Task: estimate the DFT (LDA) result for wurtzite TeZn (P = 1.5 GPa).
Answer: electron effective mass 0.09 electron masses
In experiments on TeZn (F-43m) at ambient pressure, the electron mass is 0.124 m_e.

Task: estimate the PBEsol+D3 result for rock-salt CaS (Fm3̄m, #225) (uniaxial [001] strain of -1%) (remark: doubtful).
Answer: electron effective mass 0.37 electron masses

Task: estimate the DFT (PBEsol) result for BeLiSb (P4/nmm, #129) (remark: doubtful).
Answer: electron effective mass 0.65 electron masses

Task: estimate the PBE+D3 result for LiNO₃ (R3̄c, #167).
Answer: electron effective mass 4.35 electron masses

Task: estimate the DFT (LDA) result for zinc-blende GaP (F-43m).
Answer: electron effective mass 0.31 electron masses
As measured, GaP (F-43m) has an electron mass of 0.254 m_e (n-type, cyclotron mass, B along [100], pulsed-field cyclotron resonance).

Task: estimate the DFT (PBE) result for zinc-blende CdS (F4̄3m, #216).
Answer: electron effective mass 0.12 electron masses
Experimentally, CdS (P63mc) has an electron mass of 0.2 m_e (300 K).

Q: What does PBEsol+D3 give for zinc-blende SZn (F4̄3m, #216) (P = 9 GPa)?
A: The electron effective mass is 0.18 electron masses.
In the lab, SZn (zincblende, F-43m) at ambient pressure shows an electron mass of 0.34 m_e (average mass at zone centre).

Q: What does PBE+D3(BJ) give for CdCl2-type Br₂Cd (uniaxial [112̄0] strain of +3%)?
A: The electron effective mass is 0.27 electron masses.

Q: What does revPBE give for alpha-GeTe (R3m, #160) ((0001) plane strained biaxially by +1%)?
A: The electron effective mass is 0.27 electron masses.

Q: What does DFT (PBEsol) give for Si2P2O (Cmc21)?
A: The electron effective mass is 0.42 electron masses.

Q: What does MS2 give for Mg₂O₃Zn (I4/mmm, #139) ((001) plane strained biaxially by +0.75%)?
A: The electron effective mass is 0.29 electron masses.

Q: What does DFT (PBEsol) give for rock-salt CaO (Fm3̄m, #225) ((001) plane strained biaxially by +1.2%)?
A: The electron effective mass is 0.55 electron masses.
When unstrained CaO (phase not stated) is measured, the electron mass is 0.68 m_e (700 to 800 K, polaron, Hall mobility).

Q: What does DFT (PBEsol) give for GePtZr (F4̄3m, #216)?
A: The electron effective mass is 1.12 electron masses.

Task: estimate the DFT (r2SCAN) result for B3 OZn (P = 6 GPa).
Answer: electron effective mass 0.18 electron masses
Experiment gives OZn (phase not stated) at ambient pressure an electron mass of 0.27 m_e (4 K).

Task: estimate the DFT (PBEsol) result for F₆SiTl₂ (Fm3̄m, #225).
Answer: electron effective mass 0.53 electron masses

Q: What does PBE+D3 give for MgGeN2 (P3m1) (-3% biaxial strain in the (0001) plane)?
A: The electron effective mass is 0.15 electron masses.

Q: What does SCAN give for 2H-CuInO₂?
A: The electron effective mass is 0.50 electron masses.

Q: What does DFT (PBEsol) give for rock-salt AgCl (Fm-3m)?
A: The electron effective mass is 0.25 electron masses.
Experimentally, it has an electron mass of 0.41 m_e (polaron).

Task: estimate the DFT (PBEsol) result for PbFCl-type BaClF.
Answer: electron effective mass 0.55 electron masses

Q: What does DFT (PBEsol) give for Mg2TiO4 (Fd-3m) (on the lattice of Mg2SiO4)?
A: The electron effective mass is 2.00 electron masses.

Task: estimate the DFT (PBE) result for zinc-blende CdTe (F-43m).
Answer: electron effective mass 0.05 electron masses
As measured, it has an electron mass of 0.11 m_e (density-of-states).

Task: estimate the vdW-DF-cx result for C₂GeSi (P4̄m2, #115) (uniaxial [001] strain of +0.5%).
Answer: electron effective mass 0.30 electron masses

Q: What does DFT (LDA) give for S₄TaY (P2/c, #13)?
A: The electron effective mass is 1.27 electron masses.

Task: estimate the TPSS result for vacancy-ordered double perovskite Rb2ZrCl6 (Fm-3m) (remark: doubtful).
Answer: electron effective mass 1.99 electron masses

Q: What does DFT (LDA) give for AsGa₄P₃ (P4̄3m, #215)?
A: The electron effective mass is 0.27 electron masses.

Q: What does DFT (PBEsol) give for rock-salt CaSe (Fm-3m)?
A: The electron effective mass is 0.37 electron masses.

Task: estimate the DFT (PBE) result for B1 SSr (uniaxial [001] strain of -1%) (remark: doubtful).
Answer: electron effective mass 0.40 electron masses

Task: estimate the DFT (PBEsol) result for zinc-blende InP (F-43m) (+2% biaxial strain in the (111) plane) (remark: doubtful: the gap is so narrow that the bands may be inverted).
Answer: electron effective mass 0.03 electron masses
Measurements on unstrained InP (F-43m) find an electron mass of 0.077 m_e (conductivity).

Q: What does DFT (PBEsol) give for GeSi₃ (P3m1, #156) (uniaxial [0001] strain of -1%) (remark: doubtful: the gap is so narrow that the bands may be inverted)?
A: The electron effective mass is 0.27 electron masses.

Task: estimate the DFT (PBEsol) result for ClF₃Rb₄ (Pm3̄m, #221).
Answer: electron effective mass 0.47 electron masses

Q: What does DFT (PBEsol) give for Li4IBr3 (Pm-3m)?
A: The electron effective mass is 0.34 electron masses.

Q: What does DFT (LDA) give for Rb3AgCl4 (Pm-3m)?
A: The electron effective mass is 0.36 electron masses.